1. bare ruthenium(0001), reaction Hf(NMe2)4 → C8H23HfN4* + H* (by C-H scission; Hf(NMe2)4 = tetrakis(dimethylamido)hafnium) at a full inhibitor layer of C6H6 (bound by C6H6 → C6H6*; 2.5 per nm²), less one molecule per cell,, at a gas pressure of 10 Pa, in a 1.57 nm² simulation cell: transition-state theory on optB88-vdW//r2SCAN+rVV10 (remark: not checked against measurements; an unconfirmed saddle; no path to this product was searched; the inhibitors move aside, over an unknown barrier; with estimated vibrations) log10(k_rev/s⁻¹) at 250 °C 2.4
2. relaxed-Si₀.₅Ge₀.₅(001)/SiO₂ heterostructure, model's 39 Ge atoms bonded to two Ge and two Si in the Si0.5Ge0.5 in a stack: PBEsol on HSE06 geometries (remark: atoms' shifts narrowly missed their lab check; one small model of the interface; the alloy is an ordered stand-in) mean initial-state Ge 2p core-level shift (CLS), referenced to the average BE inside the Si₀.₅Ge₀.₅ -0.01 eV, minimum initial-state Ge 2p core-level shift relative to the mean line inside the Si₀.₅Ge₀.₅ -0.10 eV, top of the range of initial-state Ge 2p core-level shifts referenced to the average line inside the Si₀.₅Ge₀.₅ 0.08 eV
3. Cl⁺ + B + 2e⁻ channel in the electron ionization of gas-phase BCl: r2SCAN-D4//ωB97X-D3(BJ) (remark: not checked against measurements) 0 K thermochemical threshold energy 18.28 eV
4. an adlayer of NH2 on Mo(110), 1.12 nm² cell: r2SCAN+rVV10//rev-vdW-DF2 adsorbate formation energy averaged over the layer, 0.9 nm⁻², with chemical potentials set by NH₃(g) and H₂(g) -1.30 eV, adsorbate formation energy averaged over the layer, 3.6 nm⁻², with chemical potentials set by NH₃(g) and H₂(g) -1.30 eV, adsorbate formation energy averaged over the layer, 5.3 nm⁻², with chemical potentials set by NH₃(g) and H₂(g) -1.30 eV, adsorbate formation energy averaged over the layer, 7.1 nm⁻², with chemical potentials set by NH₃(g) and H₂(g) -1.30 eV, adsorbate formation energy averaged over the layer, 8.0 nm⁻², with chemical potentials set by NH₃(g) and H₂(g) -1.20 eV, adsorbate formation energy averaged over the layer, 8.9 nm⁻², with chemical potentials set by NH₃(g) and H₂(g) -1.13 eV
5. O interstitial in amorphous InGaZnO₄, at a site where it rests at charge 0 as a peroxide ion, with O bonded to Ga at 1.84 Å, In at 2.18 Å, and O bonded to Zn at 1.98 Å, Zn at 2.02 Å, Fermi level at the conduction band minimum, against ½O2: hybrid DFT (HSE06) (remark: a learned potential made the glass; not checked against measurements, and a related check on crystals missed; one site in one model) defect formation energy E^f[X^q] for q = 0 1.04 eV, defect formation energy E^f[X^q] for q = -2 -0.94 eV
6. the reaction Ti(HBr)(NH)Br* → Ti(NH)Br* + HBr* on N/Ti-terminated TiN(100): harmonic transition-state theory on optB88-vdW//rev-vdW-DF2 (remark: the same calculation in rev-vdW-DF2 missed its lab check on barriers; freeing the products takes more than this barrier; a reactant or product has no intact minimum) lg(k_fwd/s⁻¹) at 200 °C 10.9, lg(k_fwd/s⁻¹) at 300 °C 11.2, lg(k_fwd/s⁻¹) at 400 °C 11.4
7. gadolinium-doped HfO₂ in the polar Pca2_1 phase, Gd on 6.25% of cation sites with compensating V_O on 1.56% of O sites, Hf₃₀Gd₂O₆₃ SQS (one configuration), (001) film, in-plane strain +1% biaxial, single domain, long axis labelled 1, polarization axis labelled 3 with its sense taken from the fluorite parent: r2SCAN+rVV10 (remark: not checked against measurements) elastic modulus C44 89 GPa, elastic modulus C55 78 GPa, elastic modulus C66 114 GPa
8. a-In–Ga–Zn–O with cation ratio In:Ga:Zn = 2:1:1, 12 O atoms (those within 4 Å of the defect) at interstitial H (charge -1; as H on metal; nearest metals In at 1.7 Å, Zn at 2.3 Å, Ga at 3.0 Å, In at 3.4 Å and In at 3.4 Å): DFT (r2SCAN) (remark: not checked against measurements; a learned potential made the glass; usually not the lowest form at this charge; without the cell's charged background, about 0.2 eV higher per unit of positive charge) mean O 1s binding energy shift in the initial-state approximation, relative to the same atoms without the defect -0.21 eV